Computed values

With r²SCAN+rVV10, we obtain for a Cl atom (in Cl3Hf; bonded to Hf, and to Al of the surface; accepting an H bond from O; one of 2 alike) of the adsorbed product of the step O-H* + HfCl4 → O-HfCl3* + HCl on (11̄02) face of alpha-phase Al₂O₃, hydroxylated to 4.1 terminally bound and 4.1 bridge-bonded OH per nm² (coverage 0.82 × 10¹⁴ cm⁻²) (remark: the product may have lower forms) an interatomic distance between bonded Cl and Hf atoms of 2.50 Å, a Cl(adsorbate)-Al(surface) bond distance of 2.39 Å, a d(H···A) of the H-bond accepted from O of 2.49 Å and a height above the topmost non-hydrogen atom of the adsorbate-free surface of 0.7 Å. Calculations on a Cl atom (bonded to Hf, and to Ga of the surface; one of 2 alike) of intact adsorbed HfCl4 on bare GaAs(110) surface (coverage 0.74 × 10¹⁴ cm⁻²) with r²SCAN+rVV10 yield an interatomic distance between bonded Cl and Hf atoms of 2.44 Å, a Cl(adsorbate)-Ga(surface) bond distance of 2.60 Å and a height above the topmost non-hydrogen atom of the adsorbate-free surface of 1.5 Å. Calculations on a Cl atom (in Cl3Hf; bonded to Hf; one of 3 alike) of the adsorbed product of the step O-H* + HfCl4 → O-HfCl3* + HCl on (0001) surface of 4H-SiC with every top-layer Si atom terminated by a single OH (coverage 1.02 × 10¹⁴ cm⁻²) with r²SCAN+rVV10 (remark: an idealized termination; the product may have lower forms) yield an interatomic distance between bonded Cl and Hf atoms of 2.33 Å and a height above the topmost non-hydrogen atom of the adsorbate-free surface of 2.8 Å. Calculations on a Cl atom (bonded to Hf, and to Mg of the surface; one of 4 alike) of intact adsorbed HfCl4 on bare MgO(100) surface (coverage 0.71 × 10¹⁴ cm⁻²) with r²SCAN+rVV10 (remark: a bond of the surface opens) yield an interatomic distance between bonded Cl and Hf atoms of 2.42 Å, a Cl(adsorbate)-Mg(surface) bond distance of 2.73 Å and a height above the topmost non-hydrogen atom of the adsorbate-free surface of 2.8 Å.